Simulation summary

HSE06 gives D019 SnNi3 (+1.6% biaxial strain in the (10-10) plane, other dimensions held) a density of electronic states g(E) within roughly 0.2 eV on either side of the Fermi level of 0.330 states/eV per atom, a strain-induced change in total energy of 8.058 meV atom⁻¹ and a mean in-plane stress (negative in compression) of 6.185 GPa.
PBEsol gives GaFe3Si2 (P6/mmm, #191) (+0.8% biaxial strain in the (0001) plane) a density of electronic states g(E) within roughly 0.4 eV on either side of the Fermi level of 0.545 states/eV per atom, a Γ-point frequency of the computational cell's topmost phonon branch of 472.6 cm^-1, a largest atomic spin magnetic moment of 1.502 μ_B, a strain-induced change in total energy of 2.192 meV atom⁻¹ and a mean in-plane stress (negative in compression) of 3.206 GPa.
r2SCAN gives SnCaKRbO4 (P2/m, #10) a theoretical density of 4.700 g/cm3, an average nearest-neighbor distance of 2.304 Å, an a-axis lattice constant of 5.872 Å, a unit-cell parameter b of 3.345 Å, a cell parameter along the c axis of 6.516 Å and a lattice angle β of the conventional cell of 106.5 deg.
AM05 gives kotulskite (palladium monotelluride) (-2.25% uniaxial strain along [0001]) a frequency of the lowest Γ-point optical mode (negative values denote imaginary frequencies) of 67.72 cm^-1.
HISS gives ZnCdSn3O8 (Cm) a Γ-point frequency of the computational cell's topmost phonon branch of 712.0 cm^-1.
PET-MAD-S 1.6 (machine-learned potential) predicts that ordered AgIn0.5Al0.5Se2 (I-4, #82) has a V/N of 26 Å³/atom.
r2SCAN+SOC predicts that ordered In0.2Al0.4Ga0.4As (Imm2, #44) has a directionally averaged hole effective mass (harmonic mean) of 0.177 m_0.
AM05 predicts that niobium monoxide (Pm-3m, #221) has a density of electronic states g(E) within roughly 0.2 eV on either side of the Fermi level of 0.386 states/eV per atom.
EAM (force field) gives AlCuNiW (F-43m, #216) a K0 of 141 GPa.
r2SCAN+D3(BJ) predicts that Ti2AsS2 (C2/m, #12) has a V/N of 18 Å³/atom.
SevenNet-0 (machine-learned potential) predicts that MgPdPtZr (F-43m, #216) has a K0 of 133 GPa.
SevenNet-0 (machine-learned potential) predicts that Li3PSe4 (I-42m) (remark: without LO-TO splitting) has a highest optical phonon frequency at Γ of 351 cm^-1.